According to DFT (r2SCAN), HfZr<sub>2</sub>VN<sub>4</sub> (Pmmm, no. 47) (on the lattice of HfZr2NbN4) has an electronic DOS in a window of about ±0.2 eV centered on the Fermi energy of 0.226 states/eV per atom, a spin polarization ratio near the Fermi energy of -18.86 % and a highest spin magnetic moment among all atomic sites of 2.131 μ_B.
According to DFT (r2SCAN), AlBAsSb (Pmm2, no. 25) (+0.5% biaxial strain in the (001) plane) has an electronic DOS in a window of about ±0.2 eV centered on the Fermi energy of 0.034 states/eV per atom, a strain energy of 0.459 meV per atom and a half-trace of the in-plane stress tensor (compression negative) of 0.728 GPa.